Computed values

Within HSE06-D3(BJ)//r²SCAN+rVV10, the ligand transfer F* + Zn(C2H5)2 → C2H5* + ZnF(C2H5), which hands C2H5 to the added Zr atom (originally bonded to 6 F) on β-ZrF4(100) with one added ZrF4 unit (1.54 nm² cell) (remark: not checked against measurements) is found to have an adsorption energy of the reactant in the initial state, negative when bound of -0.79 eV, a reaction energy before product desorption, relative to the separated reactants of -0.67 eV and an energy change of reaction at infinite separation of reactants and products, using the lowest-energy form of the surface found of 0.73 eV.